DFT results

compound  symmetry  case  method  remark  result
W4ZrHf  F-43m  -  DFT-PBEsol  -  λ 0.217; electronic mean free path at T = 300 K 14.72 nm
SnY3C  Pm-3m  -  DFT-r2SCAN  doubtful: two programs disagree under PBEsol  λ 0.268
La2CuSi  Amm2  -  DFT-PBEsol  doubtful  λ 1.097; electronic mean free path at T = 300 K 1.174 nm
NbZrTa2Si2  Fmm2  on the lattice of HfZrTa2Si2  DFT-PBEsol  -  λ 0.459; electronic mean free path at T = 300 K 4.042 nm
RuSi (ruthenium monosilicide)  Pnma  -  DFT-r2SCAN  -  λ 0.387; electronic mean free path at T = 300 K 4.144 nm
Mo2WTiSi8  Pmmm  -  DFT-r2SCAN  -  λ 0.204; electronic mean free path at T = 300 K 12.86 nm
VWGe2Si2  Amm2  -  DFT-r2SCAN  -  λ 0.209; electronic mean free path at T = 300 K 10.76 nm
CuNiLuLa  Amm2  -  DFT-r2SCAN  -  λ 0.617; electronic mean free path at T = 300 K 3.337 nm
VSi2 (vanadium disilicide)  Fddd  -  DFT-r2SCAN  -  λ 0.260; electronic mean free path at T = 300 K 7.658 nm
ZnPdLa2  Amm2  -  DFT-PBEsol  doubtful  λ 1.268; electronic mean free path at T = 300 K 1.240 nm
Zn2CuZr  F-43m  in the ZrAuZn2 lattice  DFT-PBEsol  doubtful  λ 0.546
In2GaTe2Se  P-3m1  +3% biaxial strain in the (11-20) plane  DFT-PBEsol  -  λ 0.985; electronic mean free path at T = 300 K 3.781 nm
In2NAs  P3m1  +1.5% biaxial strain parallel to (10-10)  DFT-PBEsol  -  λ 0.313; electronic mean free path at T = 300 K 9.128 nm
Sc3B4  Immm  -  DFT-r2SCAN  -  λ 0.419; electronic mean free path at T = 300 K 4.857 nm
HfTa2C3  Immm  in the Ta2TiC3 lattice  DFT-r2SCAN  -  λ 0.560; electronic mean free path at T = 300 K 7.105 nm
AlWTi  Fmm2  -  DFT-r2SCAN  -  λ 0.467; electronic mean free path at T = 300 K 2.658 nm
HfSi (hafnium monosilicide)  Fm-3m  -  DFT-PBEsol  -  λ 0.243; electronic mean free path at T = 300 K 10.85 nm
ZrTa2W3  P2/m  on the lattice of TiTa2W3  DFT-r2SCAN  -  λ 0.744; electronic mean free path at T = 300 K 5.215 nm
Mo2NbTa  C2/m  -  DFT-r2SCAN  -  λ 0.354; electronic mean free path at T = 300 K 12.25 nm
AlSrSi  Cmcm  -  DFT-r2SCAN  -  λ 0.498; electronic mean free path at T = 300 K 5.586 nm
PdV2  Fd-3m  -  DFT-PBEsol  doubtful  λ 1.014; electronic mean free path at T = 300 K 1.405 nm
Zr6CuSn  Pm-3  -  DFT-r2SCAN  -  λ 0.245; electronic mean free path at T = 300 K 6.955 nm
ZnPd2Sc2  Immm  in the Sc2Ni2Zn lattice  DFT-r2SCAN  -  λ 0.397; electronic mean free path at T = 300 K 5.789 nm
NiAs-type TiAs  P63/mmc  +3% shear strain between [11-20] and [1-100]  DFT-PBEsol  -  λ 0.348; electronic mean free path at T = 300 K 3.617 nm